Calculations on monoclinic Ga2Ge2O7 [C2/m] with HSE06 yield a calculated Eg^dir of 4.58 eV and a calculated band gap including spin-orbit coupling of 4.46 eV. Calculations on tetragonal NaLiCu2F8 [I422] with HSE06 yield a calculated Eg^dir of 3.88 eV and a calculated band gap including spin-orbit coupling of 3.83 eV. With HSE06, we obtain for rhombohedral NiSc7Br12 [R-3] a calculated Eg^dir of 1.09 eV. With r2SCAN+rVV10, we obtain for rhombohedral RbTl2InBr6 [R-3] a calculated Eg^dir of 3.31 eV and a calculated band gap including spin-orbit coupling of 3.14 eV. With r2SCAN+U, we obtain for Fe4O5F3 [Pc] a calculated Eg^dir of 1.10 eV. With HSE06, we obtain for monoclinic Ba2(ClO2)4·7H2O [C2/c] a calculated Eg^dir of 4.46 eV and a calculated band gap including spin-orbit coupling of 4.46 eV. Calculations on α-gadolinium molybdate with HSE06 yield a calculated Eg^dir of 4.70 eV. Calculations on Pu2O5 [C2/c] with r2SCAN yield a calculated Eg^dir of 0.63 eV and a calculated band gap including spin-orbit coupling of 0.46 eV. With HSE06, we obtain for RbPb [I41/acd] a calculated Eg^dir of 1.02 eV, a calculated band gap including spin-orbit coupling of 0.80 eV and a calculated lowest direct energy gap with spin–orbit effects of 0.94 eV. Calculations on rhombohedral BiZnO3 [R3] with GW (G₀W₀@r2SCAN) yield a calculated Eg^dir of 2.27 eV, a quasiparticle weight at the valence band maximum of 0.73, a QP renormalization factor Z_CBM of 0.76, a calculated band gap including spin-orbit coupling of 1.54 eV and a calculated lowest direct energy gap with spin–orbit effects of 2.26 eV. Calculations on monoclinic CsVS2 [C2/c] with HSE06 yield a calculated Eg^dir of 1.78 eV and a calculated band gap including spin-orbit coupling of 1.59 eV. Calculations on monoclinic neodymium carbodiimide [C2/m] with HSE06 (remark: 4f levels left out) yield a calculated Eg^dir of 3.69 eV. With HSE06, we obtain for benitoite-type KMgP3O9 a calculated Eg^dir of 7.24 eV and a calculated band gap including spin-orbit coupling of 7.01 eV. With r2SCAN, we obtain for rhombohedral KTl2Rh3F12 [R-3m] a calculated Eg^dir of 1.47 eV and a calculated band gap including spin-orbit coupling of 1.38 eV. Calculations on hexagonal W2Te3Se [P-6m2] with HSE06 yield a calculated Eg^dir of 0.57 eV, a calculated band gap including spin-orbit coupling of 0.29 eV and a calculated lowest direct energy gap with spin–orbit effects of 0.29 eV. Calculations on tetragonal AgZn2AlS4 [I-42m] with HSE06 yield a calculated Eg^dir of 3.09 eV and a calculated band gap including spin-orbit coupling of 3.09 eV. With HSE06, we obtain for rhombohedral Na6InF12 [R-3] a calculated Eg^dir of 3.11 eV. Calculations on Cs2LiInF6 [Fm-3m] with HSE06 yield a calculated Eg^dir of 7.73 eV and a calculated band gap including spin-orbit coupling of 7.64 eV. With HSE06, we obtain for triclinic C28H26Mn2N4O10 [P-1] a calculated Eg^dir of 2.79 eV. With HSE06, we obtain for Ba3Pu4O12 [Im-3] a calculated Eg^dir of 2.47 eV. With HSE06, we obtain for beta-rhenium tetrachloride a calculated Eg^dir of 2.40 eV. Calculations on C44H30N4 [P-1] with HSE06 yield a calculated Eg^dir of 1.99 eV and a calculated band gap including spin-orbit coupling of 1.97 eV. With HSE06, we obtain for Rb2IrBr2F4 [I4/mmm] a calculated Eg^dir of 1.92 eV. With HSE06, we obtain for Sr5Mn3O12F [P63/m] a calculated Eg^dir of 3.57 eV.